AuSbO₂ (space group P2₁/m) / DFT-PBEsol / mean clamped-ion dielectric constant: 8.518 / directionally averaged long-wavelength refractive index: 2.918
WTaAl₂ (space group Cmmm) / SevenNet-0 (machine-learned potential) (remark: doubtful: it relaxed to a cell whose proportions differ from the given one's by over 8%) / ΔH_f: -0.16 eV atom⁻¹
CsRbPdH₄ (space group Pmmm) / r2SCAN+SOC (remark: doubtful) / m_h* (harmonic average over directions): 0.972 mₑ
GaAl₂B₂N₅ (space group Cm), +3.6% shear strain between [001] and [010] / DFT (r2SCAN) / softest optical mode frequency at q = 0 (negative if unstable): 181.1 cm^-1